First-principles data

formula & space group & case & functional & remark & result \\
\hline
GeSi7C7Sn & Cm, No. 8 & neutral Sn on the Si site (site 2 of 7), supercell of 48 atoms & MS2 & - & N(E) within ~0.4 eV of E_F 0.073 states/eV per atom \\
AuAl & Pnma & (100) surface, 6.2 Å film & r2SCAN meta-GGA & - & E_surf 1.2 J m⁻² \\
Sr-Ag-Bi compound SrAgBi & F-43m, No. 216 & (110) surface plane, 12.5 Å slab & r2SCAN+D3(BJ) & - & calculated electronic band gap 0.3 eV \\
AgInTeSe & Pc, No. 7 & - & HSE06 hybrid DFT & - & average distance from Se to its 4 nearest neighbors 2.659 angstrom; average distance from Te to its 4 nearest neighbors 2.799 angstrom \\
ordered In0.75Al0.25As & R-3m, No. 166 & neutral vacant As site (next to 3 Al and 3 In), supercell of 32 atoms & DFT (PBEsol) & doubtful & N(E) within ~0.4 eV of E_F 0.406 states/eV per atom \\
Ta3Nb5As3P5 & P1, No. 1 & substitutional S on the P site (next to 6 Nb), 1 out of 10 & PET-OMat-S (machine-learned potential) & - & substitution energy E_sub -0.1 eV \\
silicon-III & - & Nb on a lattice site, 1 out of 64 & MACE-MPA-0 (machine-learned potential) & - & substitution energy E_sub 1.0 eV \\
Hf4PdGa & P4/mcc & Pt substituting for Pd, 1 in 4 & HSE06 hybrid DFT & - & substitution energy E_sub -1.0 eV \\